{"formula": "the reaction RuOF4(g) + SiH(CH3)3(g) → Ru(s) + SiF4(g) + CO(g) + 2 H2(g) + 2 CH3(g)", "xc": "rev-vdW-DF2", "remark": "this method missed its lab check, putting depositions too far uphill", "electronic energy change of the reaction, ΔE [eV]": -2.89, "ΔG_rxn (200 °C, each gas at 1 bar) [eV]": -5.91, "ΔG_rxn (300 °C, each gas at 1 bar) [eV]": -6.43, "ΔG_rxn (400 °C, each gas at 1 bar) [eV]": -6.95}
{"formula": "(001) silicon with a Si₄O₅N₂ overlayer", "case": "Si dangling bond (backed by three Si, a model of the Pb1 centre) near the interface, 1.0 Å into the Si from interface 2, total charge 0, reaction: Si• + H2 → Si-H + H", "xc": "RPBE + transition-state theory with a kT/h prefactor", "remark": "one path at one site in one model; the released atom ends up bonded, not free; the same calculation in HSE06 missed its lab check", "decadic logarithm of the forward rate constant in 1/s, corrected for zero-point energy, at 125 °C": 3.6, "decadic logarithm of the forward rate constant in 1/s, corrected for zero-point energy, at 400 °C": 7.6, "log10 k_−1 (k_−1 in s⁻¹, reverse step, ZPE-corrected) at 125 °C": 8.9, "log10 k_−1 (k_−1 in s⁻¹, reverse step, ZPE-corrected) at 400 °C": 10.7}
{"formula": "oxygen-deficient antipolar Pbca Hf₀.₅Zr₀.₅O₂ with cation fractions of 12.5% La and 6.25% Si compensated by vacancies at 3.12% of the oxygen positions", "case": "0 GPa, Hf₁₃Zr₁₃La₄Si₂O₆₂ quasirandom supercell, single configuration", "xc": "r²SCAN+rVV10", "ECN(Si)": 4.4, "mean Si bond length [Å]": 1.691, "ECN(O)": 2.9, "mean O bond length [Å]": 2.087}
{"formula": "CaNiN", "sg": "P42/mmc", "case": "r2SCAN structure", "xc": "DFT-r2SCAN", "ρλ along the a axis at constant λ [×10⁻¹⁶ Ω m²]": 9.43, "c-axis ρ₀λ figure of merit in the constant-mean-free-path approximation [×10⁻¹⁶ Ω m²]": 343, "resistivity scaling figure of merit ρλ (constant-λ approximation, from orientation-averaged σ) [×10⁻¹⁶ Ω m²]": 14.0}
{"formula": "*CH₃CH₂CH₂C → *CH₃CH₂CHC + *H over Ir(111)", "xc": "rev-vdW-DF2", "remark": "this method missed its lab check", "Ea from the adsorbed reactant [eV]": 0.72}
{"formula": "CsCl-type IrAl(110) with an ordered adlayer of one O atom per primitive surface cell", "case": "minimal surface repeat unit", "xc": "DFT-r2SCAN", "remark": "not checked against measurements; the layer's order was imposed; the layer has no moiré or disorder to scatter from", "probability of electron reflection into another band": 0.01}
{"formula": "F on O's site in amorphous In-Ga-Zn oxide (In:Ga:Zn = 3:2:1)", "case": "at an O site originally bonded to Ga at 1.88 Å, Ga at 1.89 Å, In at 2.25 Å, In at 2.29 Å, Fermi level at the conduction band minimum, against ½F2 and ½O2", "xc": "HISS", "remark": "a learned potential made the glass; not checked against measurements; one site in one model", "E_f (q = +1) [eV]": -0.02}
{"formula": "clean NiAl(110)", "case": "reaction MoO2Cl2 → MoO2Cl* + Cl*, lateral cell area: 0.92 nm²", "xc": "r²SCAN+rVV10", "dTS(Mo–Cl) of the bond cleaved in the reaction [Å]": 3.12, "lower bound for the imaginary normal-mode frequency of the first-order saddle point [cm⁻¹]": 47, "zero-point vibrational energy (ZPVE) correction to the transition-state energy vs separated reactants [eV]": 0.01}
{"formula": "otherwise clean Ge(001)-2×1, strained by −1.5% in its plane", "case": "reaction SiH2* → SiH* + H* (decomposition of an adsorbed fragment; the group's H moves to a surface Ge atom that is bonded to its site) bridging neighbouring atoms of two dimers in one row (Ge and Ge), 2.48 nm² cell", "xc": "rev-vdW-DF2//r²SCAN+rVV10", "remark": "r2SCAN+rVV10 missed its lab check on barriers", "forward reaction barrier, Ea,fwd [eV]": 1.09, "energy barrier of the reverse step [eV]": 0.62}
{"formula": "clean TiN(100)", "case": "reaction [C4H7O]* + HfCl4 → Cl* + [C4H7O]HfCl3* at a full inhibitor layer of butanal (bound by butanal → C4H7O* + ½ H2; 5.6 per nm²), lateral cell area: 1.78 nm²", "xc": "rev-vdW-DF2//r²SCAN+rVV10", "remark": "not checked against measurements; in the adsorbed product the ligand only bridges to the surface", "energy of the adsorbed products relative to the separated reactants [eV]": 0.34}
{"formula": "SiO2 on Si(110)", "case": "Si dangling bond (backed by three Si, a centre of the Pb family) near the interface, 0.7 Å into the Si from interface 2, total charge 0, reaction: Si• + HF → Si-F + H", "xc": "HISS", "remark": "one path at one site in one model; the released atom ends up bonded, not free; an end point may not be fully relaxed; not checked against measurements", "ΔEFS vs. DB⁰ + HF(g) [eV]": 0.19, "reaction energy referenced to isolated reactants, with the products fully separated [eV]": 0.49}
{"formula": "D022 Al3Nb(112) / 7 atomic planes of N-terminated rock-salt TiN(111) / D022 Al3Nb(112) junction", "case": "stacking sequence from the bottom, 3:10:3 surface-cell match, coherency strain at most 3.1%, relative azimuthal rotation of close-packed rows between neighbours 28° then 28°, untwinned leads of identical orientation", "xc": "DFT-r2SCAN", "remark": "an idealized interface; a lower structure may exist", "perpendicular distance from the topmost atomic plane of TiN to the first atomic plane of the Al₃Nb above [Å]": 1.05, "nearest-neighbour N–Al spacing (minimum) between the TiN and the overlying Al₃Nb [Å]": 1.92, "nearest-neighbour N–Nb spacing (minimum) between the TiN and the overlying Al₃Nb [Å]": 2.04, "nearest-neighbour Ti–Al spacing (minimum) between the TiN and the overlying Al₃Nb [Å]": 2.83, "nearest-neighbour Ti–Nb spacing (minimum) between the TiN and the overlying Al₃Nb [Å]": 2.83}
{"formula": "hydroxylated monoclinic HfO2(-111), with 2.3 terminal OH and 2.3 bridging OH per nm²", "case": "reaction O-H* + AlCl3 → O-AlCl2* + HCl (first ligand exchange), 1.31 nm² cell", "xc": "r²SCAN+rVV10", "remark": "other bonds change too; the saddle covers only part of the step; the saddle may be that of another motion", "zero-point correction to the activation barrier (from the start of the path) [eV]": 0.00, "ZPE(TS) − ZPE(separated reactants) [eV]": 0.03}
{"formula": "unsupported (111) nanosheet of 5 cation layers taken from the cubic P-43m polymorph of ZrO₂", "case": "surface oxygen replaced by fluorine (2 F per O), 2 O exchanged per side per 45 Å²", "xc": "r²SCAN+rVV10", "remark": "not checked against measurements; the film left that phase as it relaxed, and what it became depends on the search", "Δd_1,2/d_bulk (cation layers counted from the surface, average of both surfaces) [%]": 3.9, "Δd_2,3/d_bulk (cation layers counted from the surface, average of both surfaces) [%]": 2.3}
{"formula": "association complex formed by Ga(C₂H₅)₃ and AlCl₃ in the gas phase before they exchange ligands to yield Ga(C₂H₅)₂Cl and Al(C₂H₅)Cl₂", "case": "singlet state", "xc": "PBE0-D3(BJ)//ωB97X-D3(BJ)", "remark": "not checked against measurements", "H − H(separated reactants) at 298 K [kJ/mol]": -46.2}
{"formula": "amorphous In-Zn-O with In:Zn = 1:2", "case": "O atom (of a hydroxyl; neighbours In at 2.11 Å (which has 4 O), In at 2.18 Å (6 O); H at 0.992 Å; 0.99 Å from the defect) at an O vacancy holding two H (charge +2; as one H on metal and a hydroxyl; the missing O was bonded to 2 In and 2 Zn; nearest metals Zn at 1.9 Å, In at 2.0 Å, In at 2.3 Å, Zn at 3.0 Å and Zn at 3.5 Å)", "xc": "HSE06 on r²SCAN geometries", "remark": "such values missed their lab check; a learned potential made the glass; the sign means little, as η is near 1", "¹⁷O quadrupole coupling constant (C_Q) [MHz]": 5.78, "EFG tensor asymmetry": 0.82}
{"formula": "rearranged form of bare C54-TiSi2(001), after adsorbing 11.5 Cl per nm²", "case": "reaction HCl(g) → Cl(surface) + 1/2 H2(g), lateral cell area of 1.57 nm²", "xc": "RPBE//r²SCAN+rVV10", "remark": "not checked against measurements; a rebuilt layer, which a real surface needn't reach", "average reaction energy from zero to this coverage [eV]": -0.81}
{"formula": "aluminium nitride", "case": "interstitial H atom, charge state +1", "xc": "r²SCAN + T-matrix", "remark": "not checked against measurements; the defect's scattering is probably a little low; a weak resonance can come from the cell's size; rough, as an atom is too loosely held to be harmonic", "phonon-scattering resonance frequency f_res [THz]": 3.4}
{"formula": "amorphous SiO2 with 4.1 OH per nm²", "case": "reaction O-H* + Ru(EtCp)2 → O-Ru(EtCp)* + EtCpH (Ru(EtCp)2 = bis(ethylcyclopentadienyl)ruthenium) at a full inhibitor layer of butylphosphonic acid (bound by BuPO3H2 + OH* → PC4H10O3* + H2O; 3.4 per nm²), 1.45 nm² cell, gas at 10 Pa", "xc": "transition-state theory on ωB97M-V//r²SCAN+rVV10", "remark": "not checked against measurements; from a constrained structure, not a true saddle; one patch of a glass that a learned potential made; the slab has a lower form; with estimated vibrations", "log10 of the first-order rate constant for reaction of the adsorbed species, in s⁻¹, at 250 °C": -64.0}
{"formula": "anatase TiO₂ supercell of 8 formula units with 1 Dy and 1 Ta substituting for Ti", "case": "energetically most favorable arrangement found, no external stress, Cm space group, axes of the anatase parent cell with a ≤ b", "xc": "DFT (LDA)", "remark": "the same calculation in r2SCAN+rVV10 missed its lab check; functionals disagree on whether it's polar; the cell is polar, so this may be a frozen ferroelectric's response", "soft phonon frequency for polarization along a [cm⁻¹]": 240, "soft-mode wavenumber along b [cm⁻¹]": 30, "frequency of the c-polarised soft phonon [cm⁻¹]": 267, "relative contribution of the soft mode to the lattice dielectric constant along a": 0.35, "soft-mode share of the b-axis lattice permittivity": 0.31, "soft-mode fraction of the ionic dielectric constant along c": 0.19}
{"formula": "InAs (F-43m) with Si on 6.25% of the As sites (1.1×10²¹ cm⁻³)", "case": "periodic array of neutral dopants, at the undoped r2SCAN+rVV10 lattice, site symmetry -43m", "xc": "DFT-r2SCAN", "remark": "not checked against measurements", "average first-shell distance around silicon [Å]": 2.562, "off-centre displacement of silicon [Å]": 0.00, "mean radius R1 of the replaced atom's first coordination shell in the dopant-free host [Å]": 2.634}
{"formula": "dissociative ionization of gas-phase NbFCl₃ by electron impact to give NbCl₃⁺ + F + 2e⁻", "xc": "B2GP-PLYP-D3(BJ)//ωB97X-D3(BJ)", "remark": "not checked against measurements", "thermochemical threshold Eth(0 K) [eV]": 13.50}
{"formula": "amorphous In-Ga-Zn oxide (In:Ga:Zn = 4:2:3)", "case": "O atom (neighbours Ga at 1.87 Å (which has 3 O), Zn at 2.08 Å (5 O), In at 2.12 Å (6 O), In at 2.28 Å (6 O); 3.2 Å from the defect) at an O vacancy (charge +1; the missing O was bonded to 1 In, 1 Ga and 1 Zn; nearest metals Ga at 1.9 Å, Zn at 2.4 Å, In at 2.5 Å, Zn at 2.9 Å and In at 3.5 Å)", "xc": "LAK on r²SCAN geometries", "remark": "a learned potential made the glass; it may ionize in a larger cell; this form is never the stable one in HSE06", "s-like net spin within the atom's PAW radius [electrons]": 0.006, "np↑ − np↓ within the atomic PAW sphere [electrons]": 0.042}
{"formula": "O interstitial in amorphous In-Ga-Zn-O (In:Ga:Zn = 2:1:3)", "case": "at a site where it rests at charge 0 as a peroxide ion, with O bonded to Zn at 1.95 Å, Zn at 1.97 Å, Zn at 2.43 Å, and O bonded to Zn at 1.95 Å, In at 2.22 Å", "xc": "HSE06 (relaxed in HSE06)", "remark": "a learned potential made the glass; not checked against measurements, and a related check on crystals missed; one site in one model", "(0/2-) CTL above the VBM [eV]": 1.54}